Calculated properties

Hf2S3O in P21, (001) surface, 6.6 Å film | HSE06@PBE | ionization potential: 6.48 eV
Bi2Te3-type In2Te3 in #166, (11-20) surface plane, slab thickness = 8.6 Å | DFT-PBE | ionization potential: 4.91 eV
AlBN2 in Pmc21, (010) surface, 10.1 Å film | DFT-PBE | ionization potential: 5.23 eV
chalcopyrite-type Sb2SnZn, (110) surface plane, slab thickness = 8.8 Å | DFT (LDA) | ionization potential: 4.68 eV
SiC in P-6m2, sheet, 2 layers | DFT-HSE06 (remark: doubtful) | ionization potential: 5.70 eV [experiment: SiC (phase not stated): ionisation energy = 6.5 eV (approximate value)]
BC5Li in #38, (010) surface plane, slab thickness = 7.6 Å | DFT-PBE | ionization potential: 5.27 eV
GeSi2Sn in #156, (11-20) surface plane, 4.1-Å-thick slab passivated with hydrogen | DFT-r2SCAN | ionization potential: 5.59 eV
SnGeBi4Te8 in C2/m, sheet, 2 layers | rev-vdW-DF2 | ionization potential: 5.09 eV
ZrO2 in P42/nmc, (100) surface, 9.0 Å film | DFT (LDA) | ionization potential: 5.47 eV
cubic diamond (C), (111) surface plane, 14.4-Å-thick slab passivated with hydrogen | DFT (LDA) | ionization potential: 3.75 eV
CdGeI4 in #6, 2D sheet, 3-layer stack | PBE+D3(BJ) | ionization potential: 5.82 eV
GeSSeSn in #160, (11-20) surface plane, slab thickness = 4.0 Å | r²SCAN+rVV10 | ionization potential: 5.04 eV